Formula  System  Theory  Remark  r(O-H) [Å]  O-La bond length (min) [Å]  Length of the longest oxygen–lanthanum bond [Å]  O–Al(ads) bond length [Å]  H···acceptor distance of the hydrogen bond donated to O [Å]
hydroxylated (0001) surface of hexagonal La2O3 with 10.0 OH groups per nm²  surface O atom (bonded to H and 2 La, and to Al of the adsorbate; donating an H bond to O; 0.2 Å above the adsorbate-free surface's top heavy atom) beside the adsorbed product of the step O-H* + AlMe2Cl → O-AlMeCl* + CH4, coverage = 0.83/nm2  r2SCAN+rVV10  one of several forms of this termination; the surface is metastable, as it has a lower form; the product may have lower forms  0.98  2.60  2.83  1.79  1.86